Compound	System	Theory	Remark	Result
amorphous Ga-Zn-O with Ga:Zn = 1:1	O atom (bonded to 2 Ga and 2 Zn at 1.86 to 2.10 Å), defect-free, melt-quenched sample 7	r2SCAN with semicore states	such values missed their lab check; a learned potential made the glass; the sign means little, as η is near 1	¹⁷O NMR quadrupolar coupling parameter C_Q -2.24 MHz
amorphous In-Zn-O with In:Zn = 2:1	O atom (bonded to 3 In and 1 Zn; 3.02 Å from the defect) at interstitial H (charge -1; as a hydroxyl; nearest metals Zn at 2.5 Å, Zn at 2.6 Å, Zn at 2.6 Å, In at 2.7 Å and In at 2.8 Å)	LAK on r2SCAN geometries	such values missed their lab check; a learned potential made the glass; it may ionize in a larger cell; metals trap two of the electrons, and in HSE06 such forms are almost never as stable as charge +1	¹⁷O NMR quadrupolar coupling parameter C_Q 2.57 MHz
amorphous In-Zn-O with In:Zn = 1:1	O atom (neighbours Zn at 2.02 Å (which has 5 O), Zn at 2.05 Å (5 O), In at 2.23 Å (5 O), In at 2.31 Å (6 O); 2.51 Å from the defect) at an O vacancy with one H 2.0 Å away (charge -1; as H on metal; the missing O was bonded to 3 In and 1 Zn; the metals nearest to the vacant site are Zn at 1.5 Å, In at 2.0 Å, In at 2.3 Å, In at 2.8 Å and In at 3.0 Å)	r²SCAN	such values missed their lab check; a learned potential made the glass; it may ionize in a larger cell; metals trap two of the electrons, and in HSE06 such forms are almost never as stable as charge +1	¹⁷O NMR quadrupolar coupling parameter C_Q 3.56 MHz; asymmetry ηQ of the quadrupole coupling tensor 0.46
non-crystalline Ga2O3	O atom (bonded to 3 Ga; 2.92 Å from the defect) at an O vacancy with one H 2.1 Å away (charge -1; as H on metal; the missing O was bonded to 3 Ga; the metals nearest to the vacant site are Ga at 1.4 Å, Ga at 1.6 Å, Ga at 2.2 Å, Ga at 3.2 Å and Ga at 3.6 Å)	LAK on r2SCAN geometries	such values missed their lab check; a learned potential made the glass; metals trap two of the electrons	¹⁷O NMR quadrupolar coupling parameter C_Q 5.92 MHz
amorphous In-Ga oxide (In:Ga = 1:5)	O atom (neighbours Ga at 1.85 Å (which has 4 O), Ga at 1.91 Å (4 O), Ga at 1.96 Å (4 O); 2.23 Å from the defect) at an O vacancy (charge +2; the missing O was bonded to 3 Ga; nearest metals Ga at 1.8 Å, Ga at 2.3 Å, Ga at 2.4 Å, Ga at 2.5 Å and In at 3.5 Å)	HSE06 on r2SCAN geometries	such values missed their lab check; a learned potential made the glass	¹⁷O NMR quadrupolar coupling parameter C_Q 6.19 MHz; asymmetry ηQ of the quadrupole coupling tensor 0.43
amorphous In-Zn-O with In:Zn = 1:3	O atom (bonded to 1 In and 3 Zn; 3.31 Å from the defect) at an O vacancy (charge +2; the missing O was bonded to 4 Zn; nearest metals Zn at 2.2 Å, Zn at 2.4 Å, Zn at 2.5 Å, Zn at 2.8 Å and Zn at 3.5 Å)	r²SCAN	such values missed their lab check; a learned potential made the glass; the sign means little, as η is near 1	¹⁷O NMR quadrupolar coupling parameter C_Q 2.48 MHz; asymmetry ηQ of the quadrupole coupling tensor 0.90
amorphous In2O3	O atom (of a hydroxyl; neighbours In at 2.22 Å (which has 5 O), In at 2.30 Å (6 O), In at 2.38 Å (6 O); H at 0.980 Å; 0.98 Å from the defect) at interstitial H (charge +1; as a hydroxyl; nearest metals In at 2.4 Å, In at 2.6 Å, In at 2.7 Å, In at 2.9 Å and In at 3.0 Å)	LAK on r2SCAN geometries	such values missed their lab check; a learned potential made the glass	¹⁷O NMR quadrupolar coupling parameter C_Q -5.12 MHz; asymmetry ηQ of the quadrupole coupling tensor 0.14
amorphous In-Ga-Zn oxide (In:Ga:Zn = 3:2:1)	O atom (bonded to 3 In and 1 Zn; 2.90 Å from the defect) at an O vacancy holding one H (charge +1; as H on metal; the missing O was bonded to 2 In, 1 Ga and 1 Zn; nearest metals Ga at 1.9 Å, Zn at 2.1 Å, In at 2.3 Å, In at 2.7 Å and In at 3.2 Å)	LAK on r2SCAN geometries	such values missed their lab check; a learned potential made the glass; the sign means little, as η is near 1	¹⁷O NMR quadrupolar coupling parameter C_Q 1.91 MHz
a-InGaZnO (In:Ga:Zn = 3:1:1)	O atom (bonded to 1 In, 1 Ga and 2 Zn at 1.88 to 2.35 Å), defect-free, melt-quenched sample 7	LAK on r2SCAN geometries	such values missed their lab check; a learned potential made the glass	¹⁷O NMR quadrupolar coupling parameter C_Q -2.72 MHz
a-InGaZnO (In:Ga:Zn = 1:3:6)	O atom (bonded to 1 Ga and 2 Zn; 2.62 Å from the defect) at an O vacancy with one H 4.2 Å away (charge -1; as H on metal; the missing O was bonded to 1 Ga and 3 Zn; the metals nearest to the vacant site are Zn at 1.4 Å, Zn at 1.4 Å, Zn at 1.6 Å, Zn at 3.4 Å and Zn at 3.4 Å)	LAK on r2SCAN geometries	such values missed their lab check; a learned potential made the glass; metals trap two of the electrons, and in HSE06 such forms are almost never as stable as charge +1	¹⁷O NMR quadrupolar coupling parameter C_Q 4.48 MHz
amorphous In-Ga-Zn oxide (In:Ga:Zn = 1:2:1)	O atom (of a hydroxyl; neighbours Zn at 1.98 Å (which has 4 O), Zn at 2.07 Å (4 O); H at 0.974 Å; 0.97 Å from the defect) at interstitial H (charge -1; as a hydroxyl; nearest metals Zn at 2.5 Å, Zn at 2.5 Å, Ga at 2.6 Å, Ga at 2.6 Å and Ga at 2.9 Å)	HSE06 on r2SCAN geometries	such values missed their lab check; a learned potential made the glass; metals trap two of the electrons, and in HSE06 such forms are almost never as stable as charge +1; includes a lasting rearrangement of the glass	¹⁷O NMR quadrupolar coupling parameter C_Q -4.19 MHz; asymmetry ηQ of the quadrupole coupling tensor 0.59
amorphous In-Ga-O with In:Ga = 3:1	O atom (bonded to 4 In; 2.80 Å from the defect) at an O vacancy holding two H (charge 0; as two H on metals; the missing O was bonded to 4 In; nearest metals In at 2.2 Å, In at 2.2 Å, In at 2.2 Å, In at 2.4 Å and In at 3.7 Å)	r²SCAN	such values missed their lab check; a learned potential made the glass	¹⁷O NMR quadrupolar coupling parameter C_Q -2.42 MHz; asymmetry ηQ of the quadrupole coupling tensor 0.53